First-principles data

Task: estimate the HSE06 (relaxed in HSE06) + transition-state theory with r2SCAN prefactors result for interstitial H in amorphous InGaZnO4 (cooled at 270 K/ps) (mean over sites) (remark: a learned potential made the glass; not checked against measurements; only 14 of 32 sites gave a value; in r2SCAN it would probably ionise first at some sites; a larger cell would probably lower r2SCAN's barrier at some sites).
Answer: log10 rate constant (s⁻¹) at 100 °C for transfer of H from metal to oxygen forming OH, lowest-barrier path, charge state -1 -0.1, log10 rate constant (s⁻¹) at 250 °C for transfer of H from metal to oxygen forming OH, lowest-barrier path, charge state -1 3.7 and log10 rate constant (s⁻¹) at 400 °C for transfer of H from metal to oxygen forming OH, lowest-barrier path, charge state -1 5.9